Calculated properties

At the HSE06 on r²SCAN+rVV10 geometries level, a free-standing Hf₀.₅Zr₀.₅O₂ slab (parent phase: polar orthorhombic Pca21, orientation: (101), cation layers: 8) (polar axis c, Hf and Zr in alternate planes, at +3% biaxial strain, with 1 × (OH⁻ added on the positive face and H⁺ added on the negative face) per 39 Å² cell) (remark: this method missed its lab check; sensitive to the arrangement of H; the k-mesh can miss a band edge) shows a bulk-referenced ionization potential of the positively polarized surface of 8.31 eV and an ionization energy (IE) from the bulk VBM at the face with negative polarization charge of 6.43 eV.

At the one-shot HSE06 on r²SCAN+rVV10 orbitals and geometries level, a free-standing (011) film of 8 cation layers cut from polar orthorhombic (Pca21) ZrO2 (polar axis c, at -3% biaxial strain, with 1 × (OH⁻ added on the positive face and H⁺ added on the negative face) per 36 Å² cell) (remark: this method missed its lab check; it may have no barrier to the lower form; sensitive to the arrangement of H; only metastable; the k-mesh can miss a band edge) shows a bulk-referenced ionization potential of the positively polarized surface of 8.01 eV and an ionization energy (IE) from the bulk VBM at the face with negative polarization charge of 6.98 eV.

At the r²SCAN+rVV10 level, a free-standing HfO₂ slab (parent phase: polar orthorhombic Pca21, orientation: (011), cation layers: 10) (c as the polar axis, unpassivated) (remark: the same calculation in HSE06 missed its lab check; it may have no barrier to the lower form; only metastable; the k-mesh can miss a band edge) shows a bulk-referenced ionization potential of the positively polarized surface of 4.97 eV and an ionization energy (IE) from the bulk VBM at the face with negative polarization charge of 7.90 eV.